Simulation summary

| Compound | Space group | System | Theory | Remark | Result |
|---|---|---|---|---|---|
| InY$_{2}$C | R-3m, rhombohedral | - | DFT-PBEsol | - | average electron speed at the Fermi level 2.958 10⁵ m/s; G$_{VRH}$ 28.98 GPa; isotropic Young's modulus in the Voigt–Reuss–Hill (VRH) scheme 76.57 GPa; elastic constant C$_{11}$ 138.1 GPa; elastic constant C$_{12}$ 50.13 GPa; elastic constant C$_{13}$ 34.11 GPa |
| AgSbSn | I4mm, tetragonal | - | DFT (LDA) | doubtful | average electron speed at the Fermi level 8.817 10⁵ m/s |
| RhIr$_{3}$ | Pm-3m, cubic | - | DFT (r2SCAN) | doubtful | average electron speed at the Fermi level 5.843 10⁵ m/s |
| Mg3Ca | Pm-3m | on the lattice of Mg3Y | DFT (r2SCAN) | doubtful | average electron speed at the Fermi level 7.778 10⁵ m/s |
| L12 Cu$_{3}$Pt | - | at 3 GPa | LDA (VWN) | doubtful | average electron speed at the Fermi level 5.539 10⁵ m/s |
| TiPtZnIn | F-43m | - | DFT-PBEsol | - | average electron speed at the Fermi level 3.493 10⁵ m/s; G$_{VRH}$ 24.15 GPa; isotropic Young's modulus in the Voigt–Reuss–Hill (VRH) scheme 68.71 GPa; elastic constant C$_{11}$ 152.0 GPa; elastic constant C$_{12}$ 146.3 GPa; elastic constant C$_{44}$ 67.33 GPa |
| FeMoHf$_{2}$ | Fm-3m, cubic | - | hybrid DFT (HSE06) | doubtful | average electron speed at the Fermi level 3.456 10⁵ m/s |
| Zr$_{2}$Ta | I4/mmm, tetragonal | - | DFT (r2SCAN) | doubtful | average electron speed at the Fermi level 2.717 10⁵ m/s |